compound  symmetry  case  method  calculated bandgap [eV]  measured
TlVF₈  Amm2, No. 38  +1% uniaxial strain along [001]  rSCAN  2.1  -
ScIn2Al2N5  R3m  on the lattice of ScIn2Ga2N5  HSE06  1.8  -
HfTaSe₃Te  Pm, No. 6  -  r2SCAN  0.0  -
Be₂ZnCd₂SSe₄  Cc, No. 9  P1 order with 58% unlike pairs  HSE06  2.6  -
TiPt₂S₂Se₄  P-3m1, No. 164  +2% biaxial strain in the (0001) plane, other dimensions held  vdW-DF3-opt2  0.0  -
KBrCl₆  C2/m, No. 12  +3% shear strain between [100] and [010]  TASK  2.6  -
alpha-boron  R-3m, No. 166  +2.4% biaxial strain in the (11-20) plane, other dimensions held  PBE0  2.7  unstrained B (β (rhombohedral), R-3m): band gap = 1.6 eV
Sr4OSe3  P4/mmm  -  CAM-B3LYP  5.5  -